First-principles data

* amorphous indium gallium oxide (3:1 In:Ga) with one O replaced by N, at an O site originally bonded to In at 2.13 Å, In at 2.21 Å, In at 2.31 Å, In at 2.64 Å: DFT (r2SCAN) (remark: a learned potential made the glass; not checked against measurements, and a related check on crystals missed; a single hole may be bound too weakly; one site in one model) effective correlation energy U 0.70 eV
* amorphous mixed oxide of indium, gallium and zinc in the atomic proportions 2:1:3, O atom (bonded to 1 In and 3 Zn at 1.97 to 2.14 Å), defect-free, quenched sample 1: DFT (r2SCAN) (remark: such values missed their lab check; a learned potential made the glass) quadrupole coupling C_Q of ¹⁷O -2.51 MHz, field-gradient asymmetry η 0.30
* β-gallia, N–N complex (N_{O}–N_{O}), charge -1, spin 1/2, on the O site with 3 Ga at a mean 1.87 Å and the O site with 3 Ga at a mean 1.87 Å, about C2h symmetry, nucleus: O with 4 Ga at 1.88 to 2.15 Å, 2.88 Å from the atom with the most spin, mean of 4 alike: r2SCAN on HSE06 geometries (remark: this charge is never the stable one; the sign means little, as η is near 1) quadrupole coupling eQVzz/h of ¹⁷O -2.04 MHz
* a regular As-As bond with added 2 H near the interface of Al2O3 on As-terminated In0.5Ga0.5As(001), 1.2 Å into the In0.5Ga0.5As from interface 1, the upper As-terminated (001) face of In0.5Ga0.5As against Al2O3: DFT (r2SCAN) (remark: one site in one model; includes a wider rearrangement of the stack; not checked against measurements) binding energy (positive if bound) relative to 2 free H atoms (Fermi level at the VBM of In0.5Ga0.5As) 4.72 eV, binding energy (positive if bound) relative to 2 free H atoms (Fermi level at mid-gap of In0.5Ga0.5As) 4.53 eV
* Ti (P63/mmc), B trapped at a vacancy, B next to 12 Ti: DFT (r2SCAN) (remark: not checked against measurements) binding energy of interstitial B to the vacancy (positive if they attract, without zero-point energy) 1.07 eV, binding energy of interstitial B to the vacancy (positive if they attract, with zero-point energy) 1.14 eV
* the reaction SiHF* → SiH* + F* on Si-terminated NiSi2(111): r2SCAN+rVV10//rev-vdW-DF2 (remark: the same calculation in rev-vdW-DF2 missed its lab check) activation barrier from the adsorbed reactant 0.61 eV
* adsorbate-free W(110), surface W atom (bonded to 2 H and 10 W; level with the adsorbate-free surface's top heavy atom) beside the adsorbed product of the step H2 → H* + H* (H2 dissociates at a bond to H), coverage 0.88 per nm²: RPBE ΔSCF on r2SCAN+rVV10 geometries (remark: its lab check passed, but had no case like this; the product may have lower forms) core-level W 4f7/2 binding energy (from the Fermi level, calibrated to one measured line) 31.26 eV, core-level W 4f7/2 binding-energy shift (relative to the substrate's own line) -0.13 eV
* In-doped wurtzite GaN with In on 33.3% of cation sites, (0001) film at 0% biaxial strain, one quasi-random Ga32In16N48 cell: DFT (r2SCAN) (remark: the same calculation in HSE06 missed its lab check) theoretical band gap (counting any defect levels) 1.30 eV
* the Ta-terminated rock-salt TaN(111) / Al-terminated θ-CuAl2(110) junction, listed from the bottom up, matched at 7:3 surface cells, strained by up to 1.6%, each crystal's close-packed rows turned from the last one's by 17°: DFT-PBEsol (remark: the same calculation in r2SCAN missed its lab check; an idealized interface; a lower structure may exist) work of adhesion (between the lower TaN and the upper CuAl2) 3.68 J/m²
* clean Ge(001)-2×1, reaction SiH3Cl(g) → SiH2Cl* + H* (dissociative adsorption) at neighbouring atoms of two dimers in one row (bare Ge and bare Ge), 2.56 nm² cell: r2SCAN+rVV10 length of the new Si-Ge bond in the product 2.37 Å, length of the new H-Ge bond in the product 1.54 Å
* gaseous Ni(MeCp)2: ωB97M-V//PBE0-D3(BJ) ground-state spin multiplicity 3
* amorphous mixed oxide of indium, gallium and zinc in the atomic proportions 5:1:3, In atom (bonded to 6 O; 3.90 Å from the defect) at interstitial H (charge +1; as a hydroxyl; nearest metals Zn at 2.4 Å, In at 2.7 Å, Ga at 2.8 Å, In at 2.8 Å and Zn at 3.0 Å): DFT (r2SCAN) (remark: such values missed their lab check, which had only other elements; a learned potential made the glass) quadrupole coupling C_Q of ¹¹⁵In -135 MHz, field-gradient asymmetry η 0.54
* complex formation equilibrium [Al(H2O)6]³⁺ + C4H4O6²⁻ ⇄ [Al(C4H4O6)(H2O)4]⁺ + 2 H2O in aqueous medium, ligand, in any protonation state: L-tartrate: r2SCAN-D4/SMD//B3LYP-D4 with no outer waters (remark: the same calculation in ωB97M-V/SMD missed its lab check; the method's mean absolute error on like measurements is 8.8 log units) log10 of the binding constant at 25 °C 19.5
* amorphous HfO2 surface with an F coverage of 6.7 nm⁻², reaction Hf* + 4 F* + 2 CH4(g) → Hf vacancy + HfF2(CH3)2(g) + 2 HF(g) at a top Hf atom (originally bonded to 5 F and 1 O), 1.19 nm² cell: ωB97M-V//r2SCAN+rVV10 (remark: r2SCAN+rVV10 missed its lab check on which materials etch; one patch of a glass that a learned potential made; the surface is metastable, as it has a lower form) overall reaction energy per atom removed 9.05 eV
* Si nitride Si-N bond cleavage by HF + H3O⁺ (Si(NH2)3-NHSiH3 cluster, water as solvent), 3 further explicit waters, etchant at 1 mol/L, its parts already together, associative path: r2SCAN-D4/SMD//B3LYP-D4 (remark: this method missed its lab check; in ωB97M-V/SMD it lies below a neighboring minimum, so is no barrier from that side) Gibbs energy of the fourth transition state relative to the separated reactants (H transfer, 25 °C) -126.7 kJ/mol
* OH-terminated α-cristobalite SiO2(101) (4.9 single silanols/nm²), etch step F2(g) → F (near the surface, with no covalent bond to it) + F (on the site's own Si), with none of the surface's bonds parted, where F isn't free, but shares its unpaired electron with O, 2.1 Å away (the first reaction of F2 near the Si-O back bond of (*O)3SiF), 1.63 nm² cell: HSE06-D3(BJ)//r2SCAN+rVV10 (remark: not checked against measurements; its electronic state is in doubt) reaction energy (from the separated reactants to the product) 0.94 eV
* one aluminum atom on free-standing monolayer 1H-WSe2 with oxygen in place of one selenium of the upper face, where it lands from above, in a periodic sheet of 81 atoms: HSE06+rVV10 on r2SCAN+rVV10 geometries (remark: the spin state depends on the k-mesh) highest filled level relative to the vacuum (on the atom's side) -3.82 eV, lowest empty level relative to the vacuum (on the atom's side) -3.53 eV
* amorphous InGaZnO4 generated with a cooling rate of 3 K/ps, O atom (bonded to 3 In and 1 Ga at 1.84 to 2.55 Å), defect-free, quenched sample 7: LAK on r2SCAN geometries (remark: such values missed their lab check; a learned potential made the glass) quadrupole coupling C_Q of ¹⁷O 3.30 MHz
* loss of one O atom from adsorbed CO2 to the Ru(10-15) surface, leaving CO* and O*: optB88-vdW//rev-vdW-DF2 (remark: the same calculation in rev-vdW-DF2 missed its lab check) activation barrier from the adsorbed reactant 0.55 eV, energy of the transition state relative to the gas-phase reactant -0.59 eV
* wurtzite Al0.75Sc0.25N with In on 4.17% of the cation sites, stress-free, one quasi-random Al34Sc12In2N48 cell: DFT (r2SCAN) static permittivity perpendicular to c (at fixed strain) 9.24, static permittivity along c (at fixed strain) 12.01
* gas-phase dissociation AsEt3⁺ → AsEt2⁺ + C2H5: ωB97M-V//ωB97X-D3(BJ) (remark: not checked against measurements) dissociation energy at 0 K 2.34 eV
* diamond (carbon), substitutional S dopant (S_{C}), charge +2, no free-carrier scattering: r2SCAN + T-matrix and Boltzmann transport (remark: this method missed its lab check on dopants that give free carriers) lattice thermal conductivity at 300 K (1e17 defects/cm³) 2330 W/(m K), lattice thermal conductivity at 300 K (1e18 defects/cm³) 2250 W/(m K), lattice thermal conductivity at 300 K (1e19 defects/cm³) 1810 W/(m K), lattice thermal conductivity at 300 K (1e20 defects/cm³) 968 W/(m K), lattice thermal conductivity at 300 K (1e21 defects/cm³) 403 W/(m K)
* hexagonal boron nitride, O replacing N (O_{N}): r2SCAN+rVV10 distance from the O atom to its nearest neighbour, B (charge 0) 1.45 Å, displacement of the O atom from the lattice site (charge 0) 0.17 Å, distance from the O atom to its nearest neighbour, B (charge -1) 1.42 Å, displacement of the O atom from the lattice site (charge -1) 0.34 Å
* (100) surface of β-ZrF4, reaction Zr(NH2)3* + F* + NH3(g) → Zr(NH2)4* + HF(g) at a top Zr atom (originally bonded to 6 F), 1.54 nm² cell: HSE06-D3(BJ)//r2SCAN+rVV10 (remark: not checked against measurements; a state may be metastable) reaction energy of the ligand's uptake 1.17 eV